Task: estimate the DFT-r2SCAN result for Cu (Fm-3m) (uniaxial strain εzz, z ⊥ (111), εxx = εyy = εxy = 0).
Answer: elastic strain energy per atom under a tensile strain of 1.2% 1.5 meV atom⁻¹, elastic strain energy per atom under a tensile strain of 3% 8.5 meV atom⁻¹, elastic strain energy per atom under a tensile strain of 6% 31.2 meV atom⁻¹, elastic strain energy per atom under a tensile strain of 9% 64.5 meV atom⁻¹, elastic strain energy per atom under a tensile strain of 12% 105.7 meV atom⁻¹ and elastic strain energy per atom under a tensile strain of 15% 152.6 meV atom⁻¹

Q: What does ωB97M-V//ωB97X-D3(BJ) give for the F⁻ + SiF2I⁺ ion-pair channel of gas-phase SiF3I under electron impact (remark: not checked against measurements)?
A: The 0 K thermochemical limit for the reaction is 11.46 eV.

Q: What does DFT-r2SCAN give for the Σ3 [1-10] asymmetric tilt grain boundary joining the (11-1) and (-1-15) planes in rocksalt MgO (remark: not checked against measurements)?
A: The work of separation relative to the crystal's relaxed free surfaces is 5.75 J m-2 and the bulk W_sep on the GB planes is 8.32 J m-2.

Q: What does PBE0-D3(BJ) give for gaseous SiMe3(OAc)?
A: The dipole moment of the molecule, μ is 1.83 D, the highest occupied molecular orbital eigenvalue, ε_HOMO is -7.83 eV, the computed HOMO–LUMO gap is 7.56 eV, the zero-point vibrational energy (ZPVE) is 427.7 kJ/mol, the standard absolute molar entropy, 298 K is 441 J/(mol K) and the calculated harmonic wavenumber of the strongest IR absorption band is 869 cm^-1.

Task: estimate the r2SCAN on HSE06 geometries result for a fluorine-for-arsenic substitution (F(As)) in GaAs (charge +1, spin 1/2, about Cs symmetry, nucleus: As with 4 Ga at 2.45 Å, 6.19 Å from the atom with the most spin, mean of 2 alike) (remark: this charge is never the stable one; the isotropic part lacks core polarization; in a test radical the isotropic part was over 25% off the all-electron value).
Answer: isotropic part of the ⁷⁵As hyperfine interaction 43.6 MHz and ⁷⁵As anisotropic hyperfine constant b (A∥ = a + 2b) 6.21 MHz

Task: estimate the LAK on r2SCAN geometries result for a Zn atom (bonded to 4 O; 2.35 Å from the defect) at interstitial H (charge +1; as a hydroxyl; nearest metals Zn at 2.4 Å, Ga at 2.4 Å, In at 2.4 Å, Ga at 2.8 Å and In at 2.8 Å) in amorphous mixed oxide of indium, gallium and zinc in the atomic proportions 1:2:1 (remark: such values missed their lab check; a learned potential made the glass).
Answer: electric quadrupole interaction constant C_Q(⁶⁷Zn) -24.7 MHz

Q: What does transition-state theory on rev-vdW-DF2//r2SCAN+rVV10 give for aniline adsorbed on amorphous MoO3, OH coverage 4.1 nm⁻² (native MoOx model) (1.46 nm² slab cell, gas phase at 10 Pa) (remark: not checked against measurements; an electron probably moves on adsorption; one patch of a glass that a learned potential made; the adsorbed molecule is an ion)?
A: The log10(equilibrium coverage) of the molecularly adsorbed species at 250 °C, as a fraction of sites and with reactions neglected is -5.0.

Q: What does rev-vdW-DF2 give for MoBr2(ads) on Mo(110) (remark: this method missed its lab check)?
A: The energy of formation from Mo(s), HBr(g) and H2(g) is -3.22 eV.

Task: estimate the CCSD(T)//ωB97X-D3(BJ) result for dissociative ionization of gaseous SiFBr2I into SiFBrI + Br⁺ + 2 e⁻ by electron impact (remark: not checked against measurements).
Answer: 0 K thermochemical limit for the reaction 15.52 eV

Task: estimate the ωB97M-V/SMD//B3LYP-D4 result for H2O2-mediated cleavage of the Hf–N bond in aqueous solution (O–O bond preserved, oxidised hafnium nitride surface modelled as a Hf(OH)3-NH2 cluster) (3 added explicit waters, c(etchant) = 1 mol/L, via initial addition of the new group to the metal) (remark: this method missed its lab check; the metal has fewer neighbors than in many solids, so may react far more easily than its film; the metal may hold too few waters; ωB97M-V's barriers on metals are below measured ones).
Answer: gas-phase electronic component of the free-energy barrier at 25 °C 13.7 kJ/mol, continuum solvation term of the activation Gibbs energy ΔG‡ at 25 °C 39.2 kJ/mol, ΔZPVE term in ΔG‡ (25 °C) -3.9 kJ/mol, thermal enthalpy contribution to ΔG‡ at 25 °C -0.4 kJ/mol and entropic component of the activation free energy (−TΔS, 25 °C) 2.5 kJ/mol

Q: What does LDA on r2SCAN geometries give for the γ-line for a rigid shift of 1/2[1-11] on the (110) plane of RhAl (Pm-3m) (remark: not checked against measurements)?
A: The generalised stacking fault energy at complete slip, with relaxation restricted to the normal direction is 1322 mJ/m².

Task: estimate the RPA result for the Σ35 (513)[11-2] symmetric tilt grain boundary in diamond-cubic Si (remark: not checked against measurements; a coarse k-mesh).
Answer: grain boundary energy per unit area 0.489 J m-2

Task: estimate the ωB97M-V//ωB97X-D3(BJ) result for the gas-phase dissociation TiCl4(CO) → TiCl4 + CO (remark: not checked against measurements).
Answer: BDE at 0 K -0.01 eV

Task: estimate the DD-RSH-CAM result for a carbon-for-fluorine substitution (C(F)) in rhombohedral AlF3.
Answer: zero-phonon line energy E_ZPL for capture of a hole by the defect with charge 0 8.04 eV, E_rel (h⁺ capture at q = 0) 3.04 eV, average phonon energy for hole capture in charge state 0 50 meV, lower bound on the Huang–Rhys factor S for hole capture in charge state 0 60.3, classical barrier for nonradiative hole capture in charge state 0 2.05 eV and PL band maximum ħω_max for radiative capture of a VBM hole in charge state 0 5.00 eV

Task: estimate the RPBE//rev-vdW-DF2 result for the reaction Al(hfac)(CH3)2* → Al(hfac)(CH3)* + CH3* on Rh(111) (hfac: hexafluoroacetylacetonate) (remark: this method puts whole depositions too far uphill; a bond is so stretched that an adsorbate may be little more than its pieces).
Answer: ΔrE for separately adsorbed species -0.41 eV

Q: What does DFT-HSE06 give for a vacant oxygen site (Va(O)) in monoclinic HfO2 (3-fold Hf-coordinated O site, mean distance 2.08 Å, total magnetic moment 0 μB for q = +2 and 1 μB for q = +1) (remark: the host also self-traps holes; such energies were too low in their lab check)?
A: The vertical photoluminescence energy for hole capture at charge +1 is 2.38 eV and the E_abs for hole photoemission to the valence band from q = +2 (vertical) is 4.91 eV.

Task: estimate the DFT-PBEsol result for monoclinic (P21/c) Hf0.5Zr0.5O2 with Ta on 6.25% of the cation sites and N on 3.12% of the anion sites (stress-free, one quasi-random Hf15Zr15Ta2O62N2 cell) (remark: not checked against measurements).
Answer: shortest edge length of the pseudo-cubic unit cell 5.107 Å, pseudocubic lattice parameter bpc, with apc ≤ bpc ≤ cpc 5.179 Å and longest cell edge in the pseudocubic setting 5.286 Å

Task: estimate the rev-vdW-DF2 result for CH adsorbed on the Ir(111) surface with 7.8 preadsorbed CH per nm² (slab area 1.03 × 10⁻¹⁴ cm² per cell) (remark: this method missed its lab check on clean surfaces).
Answer: formation energy referenced to gas-phase CH4 and H2 1.04 eV and adsorption energy relative to that on the clean surface (positive = destabilized) 0.64 eV

Q: What does scalar-relativistic Hartree-Fock give for the Be–Be pair (neutral atoms, isolated) (ΔE = E_pair − ΣE_atom, lowest electronic state identified) (remark: not checked against measurements)?
A: The potential energy of interaction with the atoms 0.25 Å apart is 331.9 eV, the potential energy of interaction with the atoms 0.3 Å apart is 230.9 eV, the potential energy of interaction with the atoms 0.35 Å apart is 164.7 eV, the potential energy of interaction with the atoms 0.4 Å apart is 120.2 eV, the potential energy of interaction with the atoms 0.45 Å apart is 89.85 eV and the potential energy of interaction with the atoms 0.5 Å apart is 68.77 eV.

Task: estimate the RPBE result for an isolated Nb adatom on the bare TiN(100) surface (unreacted with the surface) (remark: the same calculation in r2SCAN+rVV10 missed its lab check).
Answer: Eb = E_slab + E_atom − E_slab+atom 2.84 eV

Task: estimate the r2SCAN-D4//ωB97X-D3(BJ) result for the product-side complex in the gas-phase protolytic ligand exchange CoCl2 + HI → CoClI + HCl (S = 3/2) (remark: not checked against measurements).
Answer: enthalpy change from the free reactants at 298 K -52.0 kJ/mol

Q: What does LAK on r2SCAN geometries give for an O atom (bonded to 1 In and 3 Ga; 2.80 Å from the defect) at an O vacancy holding one H (charge -1; as H on metal; the missing O was bonded to 1 In, 1 Ga and 1 Zn; nearest metals Ga at 1.9 Å, Zn at 1.9 Å, In at 2.2 Å, In at 3.5 Å and Ga at 3.5 Å) in amorphous mixed oxide of indium, gallium and zinc in the atomic proportions 2:1:2 (remark: such values missed their lab check; a learned potential made the glass; it may ionize in a larger cell; metals trap two of the electrons, and in HSE06 such forms are almost never as stable as charge +1)?
A: The ¹⁷O QCC (C_Q) is 1.69 MHz.

Task: estimate the r2SCAN with semicore states result for an In atom (bonded to 6 O at 2.08 to 2.44 Å) in amorphous In-Ga-Zn oxide (In:Ga:Zn = 5:1:6) (defect-free, quenched sample 1) (remark: such values missed their lab check, which had only other elements; a learned potential made the glass).
Answer: indium-115 quadrupolar coupling C_Q -236 MHz

Q: What does DFT-r2SCAN give for ZrCu (P21/m) (r2SCAN-relaxed structure, a < b < c) (remark: the lattice has imaginary phonons at 295 K in one or more functionals)?
A: The average Fermi velocity is 2.86 ×10⁵ m/s.

Task: estimate the r2SCAN+rVV10 result for wurtzite AlN with 33.3% La on the cation sublattice (zero pressure, one Al32La16N48 SQS, single-domain state) (remark: not checked against measurements).
Answer: e33 1.15 C/m2, e31 -0.80 C/m2, e15 -0.81 C/m2 and substrate-clamped piezoelectric coefficient (e31,f) -1.29 C/m2

Q: What does DFT-PBEsol give for rutile-type TiO2 with 1 Al on the Ti sublattice and 1 F on the O sublattice per 8-formula-unit cell ((110) film commensurately strained to a RuO2 substrate, minimum-energy configuration among those examined, Cm symmetry) (remark: not checked against measurements)?
A: The lowest optical phonon frequency at q = 0 (24-atom cell, no non-analytic correction) is 54 cm^-1 and the highest Γ-point optical phonon frequency (24-atom cell, without LO-TO splitting) is 830 cm^-1.

Q: What does DD-RSH-CAM give for a molybdenum-for-titanium substitution (Mo(Ti)) in cubic SrTiO3 (Pm-3m)?
A: The full width at half maximum of the emission band at 300 K for hole capture at charge +1 is 0.76 eV.

Q: What does HSE06 ΔSCF on r2SCAN+rVV10 geometries give for a C atom (bonded to 3 H and C; one of 2 alike) of intact adsorbed Ru(EtCp)2 on bare a-InGaZnO4 (coverage = 0.86/nm2) (remark: not checked against measurements; one small patch, and a learned potential made the glass; a bond of the surface opens)?
A: The core-level C 1s binding-energy shift (relative to C bonded to 3 H and C in gaseous Ru(EtCp)2) is 0.72 eV.

Q: What does DFT-r2SCAN give for a single O atom inserted into amorphous Ti35Al15N50 (in one cell, at the most stable site, with nearby atoms Al 1.81, Ti 1.96, Ti 2.22, Ti 2.31 Å away, without zero-point energy) (remark: not checked against measurements; a learned potential made the glass)?
A: The solution energy per atom at the energetically most favourable site, relative to spin-triplet O2(g) is -5.45 eV.

Q: What does r2SCAN+rVV10 with PBEsol's Born charges and ε∞ give for perovskite-structured CaHfO3 (film with +2% equibiaxial strain in the (001) plane, P21/m symmetry, axes apc ≤ bpc, monodomain, cell fully clamped, 0 K) (remark: not checked against measurements)?
A: The out-of-plane dielectric constant between fields of ±1 MV/cm is 21.8, the change in out-of-plane polarization from 0 to 1 MV/cm is 1.84 μC/cm2 and the energy density ∫E dP on charging to 1 MV/cm along the surface normal is 0.92 J/cm³.

Task: estimate the optB88-vdW//rev-vdW-DF2 result for the reaction Cu(hfac)2* → Cu(hfac)* + hfac* on Al-terminated θ-CuAl2(001) precovered with 1.1 hfac per nm² (1.83 nm² cell, hfac: hexafluoroacetylacetonate) (remark: the same calculation in rev-vdW-DF2 missed its lab check on clean surfaces' barriers; the layer rearranges into a higher form than its reference, and a lower one may exist; only an estimate, as no saddle converged).
Answer: apparent activation barrier, referenced to the gas-phase reactant -6.30 eV and transition-state destabilisation relative to the clean surface, both energies referenced to the gas (positive = less stable) 0.00 eV

Q: What does r2SCAN on r2SCAN+rVV10 geometries give for an N atom (bonded to 2 C and Zr) of intact adsorbed ZrCp(NMe2)3 on bare α-Al2O3(0001) (coverage 0.73 per nm²) (remark: partly dissociated, with a bond stretched by over 18%; at best metastable, as a reacted form is lower)?
A: The Bader effective charge of nitrogen in the ground state is -1.24 e, the QTAIM charge of N in the presence of the core hole, including the hole's charge is -1.19 e and the ΔN_Bader of the adsorbate (core-hole state minus ground state, overestimates charge transfer) is 0.18.